- InGaZnO₄ (amorphous, low density, 5.53 g/cm³), O atom (bonded to 1 In, 1 Ga and 2 Zn; 2.51 Å from the defect) at an O vacancy holding one H (charge +1; as H on metal; the missing O was bonded to 2 In, 1 Ga and 1 Zn; nearest metals Ga at 1.7 Å, Zn at 2.0 Å, In at 2.6 Å, In at 2.9 Å and Ga at 3.2 Å): DFT-r2SCAN (remark: not checked against measurements; a learned potential made the glass; without the cell's charged background, about 0.2 eV higher per unit of positive charge; with the core hole its sign may differ) initial-state O 1s core-level binding energy shift relative to the O average in the defect-free film 0.35 eV, O 1s BE shift (initial state only, same atom, defective minus pristine) 0.28 eV